| Compound | Space group | Case | Theory | Epl of the lowest plasmon mode (best-conducting or average polarization) [eV] |
|---|---|---|---|---|
| trigonal HfGa5Al2B4 | P-3m1, #164 | wavelength: 532, thickness: 10 | PBEsol, for the best-conducting or the mean polarisation | 16.97 |
| monoclinic Ca2Pd2Al | C2/c, #15 | - | r2SCAN, for the best-conducting or the mean polarisation | 9.02 |
| SrMg8Pt | P4/m | - | r2SCAN, for the best-conducting or the mean polarisation | 10.97 |
| tetragonal CdSn5P4 | I4/m, #87 | wavelength: 532, thickness: 10 | PBEsol, for the best-conducting or the mean polarisation | 15.26 |
| LiMg2In | Pmmn | wavelength: 250, thickness: 10 | PBE, for the best-conducting or the mean polarisation | 10.83 |
| monoclinic Dy2Sc2S5 | C2/m, #12 | - | r2SCAN, for the best-conducting or the mean polarisation | 1.80 |
| cubic SrIn3 | Pm-3m, #221 | wavelength: 532, thickness: 10 | PBEsol, for the best-conducting or the mean polarisation | 11.12 |
| cubic MgAuIn | F-43m, #216 | - | r2SCAN, for the best-conducting or the mean polarisation | 2.78 |
| trigonal Ca2C6Te | P-3m1, #164 | wavelength: 633, thickness: 10 | PBE, for the best-conducting or the mean polarisation | 2.26 |
| rhombohedral Li9Hg | R-3m, #166 | - | r2SCAN, for the best-conducting or the mean polarisation | 7.35 |
| tetragonal SrCd2In | P4/mmm, #123 | wavelength: 532, thickness: 10 | PBEsol, for the best-conducting or the mean polarisation | 8.50 |
| cubic KW2O6 | Fm-3m, #225 | - | r2SCAN, for the best-conducting or the mean polarisation | 1.98 |